crystal	symmetry	case	functional	remark	result
monoclinic hafnium dioxide	#14	tungsten on the hafnium site adjacent to the hydrogen interstitial, total magnetic moment 1 μB for q = -2 and 0 μB for q = -3	HISS	the host also self-traps holes; such values missed their lab check	FWHM at 0 K of the luminescence from hole capture by a centre of charge -3 0.50 eV
4H-silicon carbide	#186	phosphorus on the carbon site adjacent to a carbon self-interstitial, at the k site of the C sublattice, magnetization 1 μB (charge state +2) and 0 μB (charge state +1), metastable geometry in charge state +1	r2SCAN meta-GGA	the pair isn't bound at some charges; such values missed their lab check	full width at half maximum of the emission band at 0 K for electron capture at charge +2 0.31 eV
baddeleyite (zirconium oxide)	-	carbon on the oxygen site, O site with Zr coordination number 3 and average bond distance 2.09 Å, supercell moment 1 μB for charge +5, 0 μB for charge +4, metastable atomic arrangement for charge +4	DD-r2SCAN	it has rearranged away from the named sites; one charge is never the lowest (negative U); such values missed their lab check	full width at half maximum of the emission band at 0 K for electron capture at charge +5 0.55 eV
beta-silicon nitride	-	magnesium on the silicon site adjacent to a silicon-on-nitrogen antisite, N site with Si coordination number 3 and average bond distance 1.73 Å, supercell moment 1 μB for charge 0, 0 μB for charge -1, metastable atomic arrangement for charge 0	r2SCAN meta-GGA	it has rearranged away from the named sites; such values missed their lab check	full width at half maximum of the emission band at 0 K for electron capture at charge 0 0.49 eV; FWHM at 0 K of the luminescence from hole capture by a centre of charge -1 0.51 eV
wurtzite AlN	P63mc	Al on N's site, net spin 1 μB at charge +3 and 0 μB at charge +2, in a metastable form at charge +2	HISS	one charge is never the lowest (negative U); such values missed their lab check	full width at half maximum of the emission band at 0 K for electron capture at charge +3 0.54 eV; FWHM at 0 K of the luminescence from hole capture by a centre of charge +2 0.54 eV
diamond (carbon)	-	boron–vacancy pair, total magnetic moment 1 μB for q = 0 and 2 μB for q = -1	DD-r2SCAN	such values missed their lab check	full width at half maximum of the emission band at 0 K for electron capture at charge 0 0.25 eV; FWHM at 0 K of the luminescence from hole capture by a centre of charge -1 0.25 eV
ordered Hf0.5Zr0.5O2	#7	nitrogen interstitial, total spin moment of 1 μB in the +4 charge state and 0 μB in the +3 charge state, with a metastable structure in the +3 charge state	HISS	one charge is never the lowest (negative U); an unsure charge correction; such values missed their lab check	full width at half maximum of the emission band at 0 K for electron capture at charge +4 0.68 eV
IGZO (InGaZnO4)	#10	tungsten on the indium site adjacent to a zinc vacancy, ordered cation arrangement, at the In site with 6 O nearest neighbours, mean distance 2.19 Å, net magnetization 0 μB in charge state +1 and 1 μB in charge state 0	HISS	such values missed their lab check	FWHM at 0 K of the luminescence from hole capture by a centre of charge 0 0.47 eV
β-Ga2O3	C2/m	S on O's site next to a vacancy of Ga, on the Ga site with 4 O neighbours at a mean 1.84 Å and the O site with 3 Ga neighbours at a mean 1.87 Å, net spin 1 μB at charge +2 and 0 μB at charge +1, in a metastable form at charge +1	DD-r2SCAN	it has rearranged away from the named sites; one charge is never the lowest (negative U); the same atoms are lower as another defect; the host also self-traps holes; such values missed their lab check	FWHM at 0 K of the luminescence from hole capture by a centre of charge +1 0.55 eV
α-quartz SiO2	P3221	vacancy of Si next to interstitial H, net spin 1 μB at charge -2 and 0 μB at charge -3, in a metastable form at charge -2	HSE06 hybrid DFT	one charge is never the lowest (negative U); an unsure charge correction; such values missed their lab check	full width at half maximum of the emission band at 0 K for electron capture at charge -2 0.68 eV; FWHM at 0 K of the luminescence from hole capture by a centre of charge -3 0.57 eV